First-principles data

Calculations on B1 lutetium nitride with DFT-r2SCAN yield a mass per unit volume of 11.81 g/cm^3 and a cohesive energy of 6.63 eV/atom. In experiments on it, the density is 11.6 g/cm³ (cubic, 298 K).

With G₀W₀@r2SCAN (with r2SCAN's spin-orbit coupling added), we obtain for Li₅Ga₁₁Sb₆SiSe₉S₃ (P1, No. 1) a calculated minimum direct band gap (G0W0+SOC) of 2.09 eV and a calculated difference between the direct and fundamental band gaps (G0W0+SOC) of 0.00 eV.

With the study of a defect (r2SCAN, against HSE06's band edges), we obtain for H at an interstitial site in Sr₄As₂O (I4/mmm, No. 139) an E_form (mid-gap Fermi level, growth conditions favoring the defect) of 1.24 eV.

Calculations on NaGaSi₂O₆ (P4₃2₁2, No. 96) with DFT-HSE06 yield a calculated minimum direct energy gap of 6.22 eV.

Calculations on the (211) surface of TaNb (P42/mmc) with DFT-r2SCAN yield a surface formation energy of 2.44 J/m^2.

Calculations on Li(AsF₅)₁₅(BF₄) (P3m1, No. 156) with rev-vdW-DF2 yield a mass per unit volume of 3.03 g/cm^3 and a signed distance to the hull of all other phases (positive above) of 21 meV per atom.

With DFT-HSE06, we obtain for Lu2W3O12 (R-3c) a calculated minimum direct energy gap of 6.26 eV and a calculated band gap including spin-orbit coupling of 6.20 eV.

Calculations on CoIrP4 (P21) with DFT-r2SCAN yield a calculated E_gap of 0.75 eV.

Calculations on a (100)-oriented surface of LiLa₄Te₅ (I4, No. 79) with r2SCAN+rVV10 yield a surface formation energy of 0.67 J/m^2.

With r2SCAN+rVV10, we obtain for a (011̄8)-oriented surface of ordered CaSe₀.₅S₀.₅ (R3m, No. 160) a surface formation energy of 0.69 J/m^2.

Calculations on Ga2GeSe4 (P21) with G₀W₀@r2SCAN (with r2SCAN's spin-orbit coupling added) yield a calculated minimum direct band gap (G0W0+SOC) of 2.51 eV and a calculated difference between the direct and fundamental band gaps (G0W0+SOC) of 0.38 eV.

Calculations on ErMoO4Cl (C2/m) with r2SCAN+rVV10 yield a mass per unit volume of 5.19 g/cm^3 and a signed distance to the hull of all other phases (positive above) of -16 meV per atom.

Calculations on ZrCl₂ (zirconium dichloride) (P1̄, No. 2) with DFT-HSE06 yield a calculated minimum direct energy gap of 1.02 eV.

Calculations on a (111)-oriented surface of Ti₂OsIr₂Ge₂ (F4̄3m, No. 216) with DFT-r2SCAN (remark: may be polar) yield a surface formation energy of 1.95 J/m^2.

With DFT-r2SCAN, we obtain for Nd₆LuMg₂₂ (R3m, No. 160) (no spin) a mass per unit volume of 3.45 g/cm^3 and a DOS at E_F of 0.647 per eV per atom.

With DFT-r2SCAN, we obtain for CuAs (P6₃/mmc, No. 194) a formation enthalpy of 0.20 eV/atom.

Calculations on the (210) surface of HoGa3 (Pm-3m) with DFT-r2SCAN yield a vacuum work function of 3.37 eV.

Calculations on Mn3CdB (Pm-3m) with DFT-r2SCAN yield a mass per unit volume of 6.71 g/cm^3, a cohesive energy of 3.44 eV/atom and a DOS at E_F of 0.264 per eV per atom.

With DFT-r2SCAN, we obtain for PrZr2Ir2 (I4/mmm) a K_0 of 136 GPa.

Calculations on RbY₂AsTe₂ (P3̄m1, No. 164) with r2SCAN+rVV10 yield a cell volume per atom of 32.0 Å³ per atom.

With DFT-r2SCAN, we obtain for VGeSi (P4/nmm, No. 129) a net spin moment of 0.00 μB per atom.

With r2SCAN+rVV10, we obtain for LiHoGe₂Te₄ (Cmmm, No. 65) a formation enthalpy of -0.75 eV/atom.

With DFT-r2SCAN, we obtain for Ba₁₀CuB₅N₁₂ (P4/mmm, No. 123) a mass per unit volume of 4.93 g/cm^3, a signed distance to the hull of all other phases (positive above) of 32 meV per atom and a cohesive energy of 5.08 eV/atom.

Calculations on 15R-silicon carbide (R3m, No. 160) with DFT-HSE06 yield a calculated minimum direct energy gap of 4.26 eV. In experiments on SiC (cubic, F-43m), the smallest direct gap is 6.0 eV (300 K).

Calculations on Cs₂NaCrF₆ (Fm3̄m, No. 225) with r2SCAN+U yield a formation enthalpy of -3.13 eV/atom.

Calculations on CsY₂Te₃ (P3̄m1, No. 164) with r2SCAN+rVV10 yield a net spin moment of 0.00 μB per atom.

With DFT-HSE06, we obtain for Mg4Ti3O10 (C2) a net spin moment of 0.00 μB per atom.

Calculations on LiFe₃Rh₄ (Im3̄m, No. 229) with DFT-r2SCAN yield a cell volume per atom of 13.1 Å³ per atom.

With DFT-r2SCAN, we obtain for Li4Ca3Si2N6 (C2/m) a cell volume per atom of 11.1 Å³ per atom.

With r2SCAN+U+rVV10, we obtain for Na₂Fe₃O₆ (P1̄, No. 2) a largest local moment of 3.96 μ_B, a saturation magnetization of 0.00 T and an energy of the lowest non-ferromagnetic order relative to the ferromagnetic state of -33.3 meV per magnetic atom.

With DFT-PBEsol, we obtain for a (111)-oriented surface of Cu₂NiAl (I4/mmm, No. 139) (no spin) a surface formation energy of 1.93 J/m^2.

With r2SCAN+U, we obtain for Li₂FeO₂ (Immm, No. 71) a mass per unit volume of 3.30 g/cm^3 and a signed distance to the hull of all other phases (positive above) of 9 meV per atom.